[DFT-r2SCAN] NiAs-type aluminium arsenide, substitutional lead impurity at the aluminum site, 1 out of 18: density of states within about 0.4 eV of the Fermi energy = 0.196 states/eV per atom
[DFT-r2SCAN] Cu2SnS2Se in Cmc21: cell length a = 11.64 Å, unit-cell edge length b = 6.728 Å, c-axis lattice parameter = 6.450 Å, mass per unit volume = 5.115 g/cm3, average nearest-neighbor distance ⟨dNN⟩ = 2.341 Å, shortest interatomic distance = 2.287 Å
[DFT-PBEsol] MoPd2 in Cmcm: density of states within about 0.2 eV of the Fermi energy = 0.546 states/eV per atom
[r2SCAN+D4] Cs2CaSe2 in C2/c, substitutional phosphorus impurity at the selenium site, 1 out of 12: total spin moment per cell = 1 μB, largest on-site spin moment = 0.599 μB